Mg₂RuGe (space group Fm-3m)
functional: r2SCAN+rVV10
E_f: 0.10 eV/atom